Simulation summary

We ran DFT (PBEsol) on MnCo4Ni8 (C2/m, No. 12) and found that its polycrystalline longitudinal sound velocity is 6.228 km/s, its transverse wave speed cT in a polycrystalline solid is 3.473 km/s and its elastic Debye temperature θD is 525.5 K.
We ran DFT (PBEsol) on the (100) surface of SrCa4S5 (C2/m) (11.6 Å film) and found that its surface energy per unit area is 1.3 J/m².